First-principles data

bixbyite In2O3 [Ia-3], W on In's site next to a vacancy of In, charge 0, on the In site with 6 O at 2.18 Å and the In site with 6 O at 2.13 to 2.23 Å, atom: In with 6 O at 2.09 to 2.45 Å, 3.4 Å from the defect; HSE06 ΔSCF on r²SCAN geometries (remark: such values missed their lab check, which had only other elements); In 3d XPS chemical shift vs. the equivalent site in the defect-free crystal: 0.37 eV; In 3d core-level binding energy shift relative to the average over In sites in the perfect crystal: 0.38 eV
surface reaction MoO2(NH)Br(ads) + H(ads) → MoO2(NH)(ads) + HBr(ads) on Mo/N-terminated β-Mo2N(001); r²SCAN+rVV10//rev-vdW-DF2 (remark: the same calculation in rev-vdW-DF2 missed its lab check; the program warned about an electronic state; only an estimate, as no saddle converged); transition-state energy relative to the separately adsorbed reactants: 3.03 eV
gas-phase dissociative electron attachment e⁻ + Nb(NtBu)(OH)2 → Nb(OH)2 + NtBu⁻; ωB97M-V//ωB97X-D3(BJ) (remark: not checked against measurements); thermochemical threshold at 0 K: 4.81 eV
SiI2* on the Si-terminated hexagonal MoSi2(10-11) surface; detailed balance with unit sticking on rev-vdW-DF2 (remark: this method missed its lab check on binding energies; the surface itself rearranges); log10 of the desorption rate constant in s⁻¹ at 200 °C: -10.3; log10 of the desorption rate constant in s⁻¹ at 300 °C: -5.5; log10 of the desorption rate constant in s⁻¹ at 400 °C: -2.1
aqueous species Sc(NH2OH)(H2O)6³⁺, capped octahedral, singlet, ligand bound by 1 O on N, protonated at amine N; ligand, in any protonation state: hydroxylamine; ωB97M-V/SMD//B3LYP-D4 with 12 explicit outer waters (remark: a structure keeps a stray imaginary mode); intrinsic atomic orbital charge summed over the explicit outer waters: 0.80 e
gaseous VBr2⁺, cation of: vanadium dibromide; ωB97M-V//ωB97X-D3(BJ); spin degeneracy of the electronic ground state: 3
Si(111), with one CH3 on each top Si atom, etch step (*Si)3Si(CH3) + H2O(g) → (*Si)3Si(OH) + CH4(g) (H2O replacing CH3), 1.15 nm² cell; ωB97M-V//r²SCAN+rVV10 (remark: r2SCAN+rVV10 missed its lab check on barriers); activation barrier relative to the adsorbed state: 2.85 eV; ΔE_TS (relative to the separated reactants): 2.74 eV; barrier for the reverse step, starting from the adsorbed products: 3.73 eV; overall barrier including desorption (largest rise from any state to a later one): 2.85 eV
Cl atom elimination from RhCl(CO)3 upon gas-phase electron capture to leave the Rh(CO)3⁻ anion; B2GP-PLYP-D3(BJ)//ωB97X-D3(BJ) (remark: not checked against measurements); thermochemical threshold at 0 K: 0.89 eV
a-In–Ga–Zn–O with cation ratio In:Ga:Zn = 2:2:1, In atom (bonded to 5 O; to 4 O without the defect; 2.64 Å from the defect) at interstitial H (charge -1; as a hydroxyl; nearest metals In at 2.6 Å, In at 2.6 Å, In at 2.7 Å, Ga at 2.8 Å and In at 2.8 Å); DFT-r2SCAN (remark: not checked against measurements; a learned potential made the glass; it may ionize in a larger cell; metals trap two of the electrons, and in HSE06 such forms are almost never as stable as charge +1; without the cell's charged background, about 0.2 eV higher per unit of positive charge; with the core hole its sign may differ); In 1s BE shift (initial state only) vs. mean In BE of the defect-free film: 0.59 eV; initial-state ΔBE(In 1s) vs. the same atom without the defect: 0.19 eV
indium gallium zinc oxide [R3m, No. 160], Al_Ga center, BTE-RTA at 300 K, ordered configuration, neutral defect density 1 × 10^20 cm^-3; r²SCAN + T-matrix and Boltzmann transport (remark: this method missed its lab check; the real, disordered material conducts heat much less well); frequency below which phonons carry 50% of the heat: 1.7 THz; phonon mean free path Λ corresponding to a normalized cumulative thermal conductivity of 50%: 180 nm
amorphous SiO2 surface bearing 4.1 OH per square nanometre, etch step (*O)2SiF2 + HF(g) + NH3(g) → (*O)SiF3 + *OH + NH3(g) (HF breaking the Si-O back bond, with NH3 as the proton's relay; once the site has reacted with 1 HF), reactant-state bonds at one Si centre: r(Si–F) = 1.57/1.58 Å, r(Si–O) = 1.59/1.61 Å, cell area = 1.45 nm²; ωB97M-V//r²SCAN+rVV10 (remark: r2SCAN+rVV10 missed its lab check on barriers; a higher saddle may lie on the way; one patch of a glass that a learned potential made; one site of one small amorphous model; the surface is metastable, as it has a lower form); activation barrier relative to the adsorbed state: 0.58 eV; ΔE_TS (relative to the separated reactants): -1.06 eV; E_TS − E_intermediate for the reverse step: 0.54 eV; overall barrier including desorption (largest rise from any state to a later one): 1.04 eV
a-In–Ga–Zn–O with cation ratio In:Ga:Zn = 1:2:1, O atom (bonded to 1 Ga and 2 Zn; 3.29 Å from the defect) at an O vacancy holding one H (charge +1; as H on metal; the missing O was bonded to 1 In, 2 Ga and 1 Zn; nearest metals Zn at 1.9 Å, In at 2.0 Å, Ga at 2.4 Å, Ga at 2.9 Å and Ga at 3.2 Å); DFT-r2SCAN (remark: not checked against measurements; a learned potential made the glass; includes a lasting rearrangement of the glass; without the cell's charged background, about 0.2 eV higher per unit of positive charge; with the core hole its sign may differ); O 1s BE shift (initial state only) vs. mean O BE of the defect-free film: -0.32 eV; initial-state ΔBE(O 1s) vs. the same atom without the defect: 0.04 eV
α-PbO2-type TiO2 with 2 Sr for Ti and 2 O vacancies in 8 formula units, most favorable arrangement found, no external stress; DFT-PBEsol (remark: the same calculation in r2SCAN+rVV10 missed its lab check; the rutile cell is probably only metastable; the rutile cell is partly reconstructed; functionals give different forms of the rutile cell; the α-PbO2-type cell is probably only metastable; the α-PbO2-type cell is partly reconstructed; these methods wrongly put other TiO2 phases below rutile; the α-PbO2-type cell's phonons weren't tested); ΔE_tot w.r.t. the rutile-type phase: 64.2 meV per formula unit
F_i defect in amorphous In-Ga-Zn oxide, cation ratio In:Ga:Zn = 3:1:2, site where it relaxes to a fluoride ion in the -1 charge state, F coordinated to Zn (2.06 Å) and In (2.11 Å), Fermi level at the CBM, relative to ½F2; DD-PBE0 (remark: a learned potential made the glass; not checked against measurements; one site in one model; includes a lasting rearrangement of the glass); formation energy of the defect in the -1 charge state: -3.06 eV
the gas-phase reaction In(tBu)3 → InH(tBu)2 + Me2C=CH2; ωB97M(2)//PBE0-D3(BJ) (remark: not checked against measurements); single-step enthalpy barrier at 298 K: 151.2 kJ/mol
Sc + Co system (two neutral atoms in free space), ΔE = E_pair − ΣE_atom, lowest electronic state identified; scalar-relativistic r²SCAN (remark: not checked against measurements; r2SCAN's free Co atom has a configuration that isn't the lowest in CCSD(T)); V(r = 0.8 Å): 157.8 eV; V(r = 0.9 Å): 90.99 eV; V(r = 1 Å): 52.46 eV; V(r = 1.1 Å): 28.96 eV; V(r = 1.2 Å): 14.59 eV; V(r = 1.3 Å): 6.086 eV
hydroxylated rutile SnO2(110), with 4.7 terminal OH and 4.7 bridging OH per nm², after adsorbing 1.6 HF per nm², removal of one surface atom as H2O(g), 1.29 nm² cell; rev-vdW-DF2//r²SCAN+rVV10 (remark: not checked against measurements; an upper bound; sensitive to the slab's thickness); minimum removal energy over the sites sampled, any ligands coming from the surface: 0.73 eV
C4H5NO4²⁻ coordination to aqueous [Cu(H2O)4]⁺ forming [Cu(C4H5NO4)(H2O)]⁻ with loss of 3 H2O, ligand, in any protonation state: iminodiacetate; ωB97M-V/SMD//B3LYP-D4 with no outer waters (remark: this method missed its lab check; the method's mean absolute error on like measurements is 8.1 log units); log10 K_assoc at T = 25 °C: 11.0; standard reaction free energy ΔG° at 25 °C: -62.8 kJ/mol
reaction of MoCl4 with N2H4 to form Mo(NH2NH)Cl3 and HCl in the gas phase; transition-state theory with Eckart tunneling on ωB97M-V//ωB97X-D3(BJ) (remark: this method missed its lab check on rates; overstated, as the saddle lies below the reactants); decadic logarithm of the fraction of reactive collisions in the infinite-pressure limit at 100 °C: -1.6; decadic logarithm of the fraction of reactive collisions in the infinite-pressure limit at 200 °C: -2.3; decadic logarithm of the fraction of reactive collisions in the infinite-pressure limit at 300 °C: -2.7; decadic logarithm of the fraction of reactive collisions in the infinite-pressure limit at 400 °C: -2.9
amorphous SiOₓ with x = 1.5 (modelled as Si44O66), reaction Si-O + H2O → Si-OH + H-O of one molecule with one Si-O bond, at one 1.65 Å bond picked for a low transition state, with the attacked Si bonded to 3 O and 1 Si, and the leaving O to 2 Si at an angle of 121° to the bond; PBE0-D3(BJ) on r²SCAN+rVV10 geometries (remark: not checked against measurements; the glass is a bond-switching model); energy of the molecular precursor state relative to the gas-phase molecule plus the empty glass: -0.42 eV
ferroelectric orthorhombic hafnium oxide, Gd_Hf center; DD-RSH-CAM (remark: a further charge may be stable; this method missed its lab check); highest stable charge state: 1 e; lowest value of q among the stable charge states: -1 e
the reaction Al(CH3CH(CH2)CH3)2(CH2CHCH2)* → Al(CH3CH(CH2)CH3)2* + CH2CHCH2* on Al/Ni-terminated NiAl(110); harmonic transition-state theory on rev-vdW-DF2 (remark: this method missed its lab check on barriers); base-10 logarithm of the forward reaction rate constant in s⁻¹ at 200 °C: 11.0; base-10 logarithm of the forward reaction rate constant in s⁻¹ at 300 °C: 11.3; base-10 logarithm of the forward reaction rate constant in s⁻¹ at 400 °C: 11.4; log10 k_b (s⁻¹ per site, unit coverages) at 300 °C: 7.6; log10 of the reactive uptake coefficient per gas-surface collision at T = 300 °C: 0.0
CH2CCHC(CH2)O* → CH2CCHCCH2* + O* on the Ni/Si-terminated NiSi(010) surface (lattice parameters b < a < c); harmonic transition-state theory on RPBE//rev-vdW-DF2; base-10 logarithm of the forward reaction rate constant in s⁻¹ at 200 °C: 2.7; base-10 logarithm of the forward reaction rate constant in s⁻¹ at 300 °C: 4.6; base-10 logarithm of the forward reaction rate constant in s⁻¹ at 400 °C: 5.9; log10 k_b (s⁻¹ per site, unit coverages) at 300 °C: -4.0
a-In–Ga–Zn–O with cation ratio In:Ga:Zn = 2:3:1, Ga atom (bonded to 5 O; 2.73 Å from the defect) at an O vacancy (charge 0; the missing O was bonded to 1 In and 2 Ga; nearest metals Ga at 1.5 Å, Ga at 1.5 Å, In at 2.3 Å, Ga at 2.7 Å and Ga at 3.5 Å); DFT-r2SCAN (remark: such values missed their lab check; a learned potential made the glass); ⁷¹Ga quadrupole coupling C_Q (eQV_zz/h): -9.9 MHz; EFG asymmetry parameter η: 0.75